First-principles data

compound & system & functional & remark & log10 of the uptake rate ratio of Cu(111) to HfO$_{2}$ at 250 °C \\
\hline
clean Cu(111) vs. amorphous HfO$_{2}$ with 6.7 OH/nm² & initial uptake of (cyclopentadienyl)tris(dimethylamido)hafnium after the inhibitor (dimethylamino)trimethylsilane (100 Pa; a layer with a one-molecule gap in each cell wherever it stays), precursor partial pressure 10 Pa & transition-state theory on optB88-vdW//r2SCAN+rVV10 (no better than guessing on published processes) & r2SCAN+rVV10 missed its lab check on sticking probabilities; first steps on ideal surfaces, not a film's selectivity; one patch of a glass that a learned potential made; this approach missed its lab check on selectivity; uptake on Cu(111) may be too high; uptake on HfO2 is rough & 4.8 \\